First-principles data

Formula	Case	Functional	Isotropic ¹⁴N hyperfine coupling a [MHz]	Axial ¹⁴N hyperfine coupling b (A∥ = a + 2b) [MHz]	Quadrupole coupling eQVzz/h of ¹⁴N [MHz]	Field-gradient asymmetry η	Net spin on the atom (in its Voronoi cell) [electrons]	Net s spin on the atom (in its PAW sphere) [electrons]
AlN	B_Al–B_Al, charge +1, spin 1/2, about C1 symmetry, nucleus: N with 1 B at 1.60 Å and 2 Al at 1.94 to 1.96 Å, with the most spin	HSE06	28.0	37.7	4.93	0.44	0.808	0.020